Computed values

Calculations on a Ga atom (bonded to 4 O; 3.70 Å from the defect) at an O vacancy (charge +2; the missing O was bonded to 2 Ga and 1 Zn; nearest metals Zn at 2.6 Å, Ga at 2.9 Å, Ga at 3.0 Å, Zn at 3.1 Å and Zn at 3.2 Å) in a-In–Ga–Zn–O with cation ratio In:Ga:Zn = 1:1:2 with LAK on r2SCAN geometries (remark: such values missed their lab check; a learned potential made the glass; includes a lasting rearrangement of the glass; the sign means little, as η is near 1) yield a C_Q(⁷¹Ga) of -21.5 MHz.
Calculations on an ordered monolayer of the phosphonic acid C8H19O3P (R-PO(OH)2 → RPO3* + H2, R = octyl) on bare Ag(111) with BEEF-vdW on rev-vdW-DF2 geometries (remark: this kind of calculation missed its lab check) yield a most stable coverage by energy per molecule (among 3.47, 3.97 and 4.63) of 3.47 molecules/nm².
Calculations on a gallium vacancy near the interface of Al2O3 with the As-terminated (001) surface of In0.5Ga0.5As (2.4 Å into In0.5Ga0.5As from interface 2, lower As-terminated (001) In0.5Ga0.5As against Al2O3, site bonded to 4 As) with HISS (remark: one site in one model; one charge is only metastable; the defect moves or rebonds away from this site; the same calculation in HSE06 missed its lab check) yield an Et − Ev (+1/0), In0.5Ga0.5As of 1.31 eV.
With ωB97X-D3(BJ), we obtain for the gas-phase insertion CuI + SiF2 → Cu(SiF2I) a bond length r(Cu–I) (reactant 1, reacting bond) of 2.37 angstrom, a Mayer bond order (MBO) of the reactive Cu–I bond in the first reactant of 1.04 and a q(Cu) (Hirshfeld, reactant 1) of 0.36 e.
Calculations on gaseous Ni(OH) (name: hydroxonickel) with binary-encounter-Bethe (BEB) theory on G0W0 levels//ωB97X-D3(BJ) (remark: not checked against measurements) yield a maximum of the total ionization cross section σ_ion(E) for electron collisions of 6.80 Å² and an electron energy E_max at peak ionization cross section of 106 eV.
With PBEsol ΔSCF on r2SCAN+rVV10 geometries, we obtain for a Br atom (bonded to Hf of the surface; accepting an H bond from O) of reacted SiBr4 (split into Br3Si (on Hf and O) and Br (on Hf)) on hydroxylated (-111) face of monoclinic-phase HfO2 bearing 2.3 terminal and 2.3 bridging OH groups per square nanometer (adsorption density 0.76 nm⁻²) (remark: its lab check passed, but had no case like this; other products may be lower) an EB(Br 3d5/2) (adsorbate-free surface E_vac = 0, calibrated to one experimental line) of 73.08 eV.
Calculations on an O atom (of a hydroxyl; neighbours Ga at 1.88 Å (which has 4 O), Ga at 1.88 Å (5 O); H at 1.015 Å; 1.01 Å from the defect) at interstitial H (charge -1; as a hydroxyl; nearest metals Ga at 2.4 Å, Ga at 2.4 Å, Ga at 2.5 Å, Ga at 3.0 Å and Ga at 3.2 Å) in am-Ga2O3 with r2SCAN ΔSCF (remark: a learned potential made the glass; metals trap two of the electrons; without the cell's charged background, about 0.2 eV higher per unit of positive charge) yield a XPS chemical shift ΔEb of the O 1s level relative to its mean in the defect-free film of 1.47 eV.
With r2SCAN+rVV10 with HSE06 band edges, we obtain for Ag_Mg in MgZnSe2 (P-4m2) (ordered compound, μi set to the pure elements) (remark: not checked against measurements) a formation energy (EF = Eg/2) of 3.12 eV and an equilibrium charge state for a mid-gap Fermi level of -1 e.
With r2SCAN on HSE06 geometries, we obtain for Al_Y in C-type yttrium sesquioxide (charge +2, spin 1, on the Y site with 6 O at a mean 2.28 Å, about C2 symmetry, nucleus: O with 4 Y at 2.22 to 2.38 Å, 2.74 Å from the atom with the most spin, mean of 2 alike) (remark: in a test radical the isotropic part was over 25% off the all-electron value) an isotropic ¹⁷O hyperfine constant A_iso of -9.74 MHz and an anisotropic ¹⁷O hyperfine coupling constant b (A∥ = a + 2b) of -8.58 MHz.
Calculations on S_i diffusion in RuO2 (ruthenia) (P4_2/mnm) (along the fastest axis, almost isotropic, H2S and H2 partial pressures of 1 bar each, dilute-solution approximation, compound formation neglected) with RPBE + harmonic transition-state theory on rescaled r2SCAN geometries and vibrations (remark: not checked against measurements; run without spin, though r2SCAN would give the crystal moments; a lower path may have been missed) yield a base-10 logarithm of the permeability in atoms per meter per second at 100 °C of -51.3, a base-10 logarithm of the permeability in atoms per meter per second at 400 °C of -19.8 and a base-10 logarithm of the permeability in atoms per meter per second at 800 °C of -5.1.
With r2SCAN ΔSCF on r2SCAN+rVV10 geometries, we obtain for a Cl atom (bonded to 3 Pt of the surface; one of 2 alike) of the adsorbed product of the step SiH2Cl* → SiH2* + Cl* (earlier: SiH2Cl2 dissociates at its bond to Cl) on adsorbate-free Pt(111) (adsorption density 0.94 nm⁻²) (remark: its lab check passed, but had no case like this; the program warned about the relaxation's electronic state; the product may have lower forms) a Cl 2p3/2 core-level binding energy relative to EF (calibrated against one experimental peak) of 198.24 eV.
With rev-vdW-DF2, we obtain for an ordered monolayer of the carboxylic acid C5H10O2 (R-COOH → RCOO* + ½ H2, R = butyl) on bare Ti(0001) substrate (packing density 5.39 molecules/nm², 2 per supercell) (remark: not checked against measurements; r2SCAN+rVV10's magnetism here may be an artefact) a bare-substrate work function of 4.59 eV.
With PBEsol with a finer k-mesh on r2SCAN+rVV10 geometries, we obtain for an orthorhombic (Pca2_1) ZrO2(001) ferroelectric capacitor with Mo(110) electrodes at zero bias (8 cation planes thick, bcc Mo strained to fit the film, abrupt single-domain model, polarization counted from cubic fluorite, with 1/2 H added for each outermost cation at its top interface, polarized toward the top interface) (remark: not checked against measurements; includes any change in the interface's reconstruction) an uncorrected E_add(H) relative to the stoichiometric interface and H2 at 0 K of -0.72 eV per H added.
With HSE06, we obtain for the C_O-Ge_Zr associate in monoclinic zirconium(IV) oxide (charge -1, spin 1/2, on the O site with 4 Zr at a mean 2.21 Å, about C1 symmetry, nucleus: O with 3 Zr at 2.08 to 2.15 Å, 2.61 Å from the atom with the most spin) (remark: this charge is never the stable one) a Np↑ − Np↓ in the atom's PAW sphere of 0.054 electrons.
With RPBE on r2SCAN geometries, we obtain for Cd_Os in OsAl (Pm-3m) (Δμi ≤ 0 and vacancy E_f ≥ 0 as the only bounds on the rich limits, no limits from other compounds) (remark: not checked against measurements) a solution energy of Cd under Os-rich conditions, relative to bulk Cd of 1.18 eV and a solution energy of Cd under Al-rich conditions, relative to bulk Cd of 0.46 eV.
With HSE06 on r2SCAN geometries, we obtain for an O atom (bonded to 4 Zn; 3.57 Å from the defect) at an O vacancy (charge 0; the missing O was bonded to 5 Zn; nearest metals Zn at 1.9 Å, Zn at 2.0 Å, Zn at 2.1 Å, Zn at 2.4 Å and Zn at 2.6 Å) in amorphous Ga-Zn oxide (Ga:Zn = 1:5) (remark: such values missed their lab check; a learned potential made the glass) a ¹⁷O QCC (C_Q) of 3.08 MHz.
Calculations on the transition state of the gas-phase protolysis Al(C2H5)2(NH2) + NH3 → Al(C2H5)(NH2)2 + C2H6 (singlet path) with ωB97X-D3(BJ) yield a d(H–C) of the forming bond of 1.45 angstrom and a forming-bond H-C Mayer BO of 0.38.
With HSE06, we obtain for a C dangling bond (backed by three C, a C on a Si site of the top layer) with added S near the interface of SiO2 on the polar faces of 4H-SiC (model 4) (4H-SiC(0001) Si-face/SiO2, interface no. 1, 1.1 Å on the semiconductor side) (remark: one site in one model; its depth differs with its charge; this method missed its lab check) an isotropic 33S hyperfine parameter at the most spin-polarized atom in charge state 0 of 18.2 MHz.
Calculations on the vapor-phase conversion of InCl3 and GeH3 into InCl2 and GeH3Cl by an abstraction mechanism with transition-state theory with Eckart tunneling on CCSD(T)//ωB97X-D3(BJ) (remark: this method's rates of abstraction were about tenfold off measurements; overstated, as the saddle lies below the reactants; its basis overbinds saddles with such heavy atoms, so the barrier is probably too low) yield a decadic logarithm of the reaction rate constant in cm³ per molecule per second at 100 °C in the high-pressure limit of -13.3, a decadic logarithm of the reaction rate constant in cm³ per molecule per second at 200 °C in the high-pressure limit of -13.2, a decadic logarithm of the reaction rate constant in cm³ per molecule per second at 300 °C in the high-pressure limit of -13.2 and a decadic logarithm of the reaction rate constant in cm³ per molecule per second at 400 °C in the high-pressure limit of -13.2.
With LAK on r2SCAN geometries, we obtain for a Zn atom (bonded to 4 O; 2.51 Å from the defect) at interstitial H (charge +1; as a hydroxyl; nearest metals Zn at 2.5 Å, In at 2.5 Å, In at 2.8 Å, In at 2.9 Å and Ga at 2.9 Å) in a-In–Ga–Zn–O with cation ratio In:Ga:Zn = 3:1:2 (remark: such values missed their lab check; a learned potential made the glass) a ⁶⁷Zn C_Q of 31.9 MHz.
With r2SCAN on HSE06 geometries, we obtain for the Al_Hf-Ta_Hf associate in HfZrO4 (hafnium zirconate) (Pc) (polar orthorhombic phase, Hf and Zr in alternate (001) planes, charge -1, spin 1/2, about C1 symmetry, nucleus: O with 1 Al at 2.05 Å, 2 Zr at 2.15 to 2.31 Å and 1 Ta at 2.26 Å, 2.26 Å from the atom with the most spin) a ¹⁷O NQCC of -1.20 MHz and a Voronoi spin population of the atom of 0.037 electrons.
Calculations on the band of the antisymmetric deformation of CH3 bonded to Si (the lower in wavenumber of 2 such; one mode per cell) at the reacting site after the step SiMe3* → SiMe2* + Me* (earlier: SiMe3(NMe2) dissociates at its bond to NMe2) on adsorbate-free Ru(0001) (supercell cross-section 1.0 nm²) with GGA-PBEsol (remark: such values missed their lab check in r2SCAN+rVV10; the product may have lower forms) yield a band position (harmonic approximation) of 1244 cm-1.
Calculations on the reaction HfCp(NH)Cl3* → HfCp(NH)Cl2* + Cl* on Hf/N-terminated HfN(100) with optB88-vdW//rev-vdW-DF2 (remark: this method puts whole depositions too far uphill) yield a surface reaction energy ΔE, each adsorbate in its own cell of 0.03 eV.
With transition-state theory on rev-vdW-DF2//r2SCAN+rVV10, we obtain for the reaction Si2H6(g) → SiH3* + SiH3* (dissociative adsorption; SiH3 goes to the Ga atom and SiH3 to the As atom) at two bonded surface atoms (bare Ga and bare As) on bare GaAs(111)A(2×2) slab (periodic surface cell, 1.66 nm²) (remark: r2SCAN+rVV10 missed its lab check on barriers) a common logarithm of the barrier-crossing frequency per free site, in s⁻¹, from the gas at 1 Torr and 400 °C of -8.9, a common logarithm of the barrier-crossing frequency per free site, in s⁻¹, from the gas at 1 Torr and 550 °C of -6.9, a common logarithm of the barrier-crossing frequency per free site, in s⁻¹, from the gas at 1 Torr and 700 °C of -5.6, a log10 of the rate constant in s⁻¹ from the adsorbed state at 400 °C of -0.6, a log10 of the rate constant in s⁻¹ from the adsorbed state at 550 °C of 1.6 and a log10 of the rate constant in s⁻¹ from the adsorbed state at 700 °C of 3.2.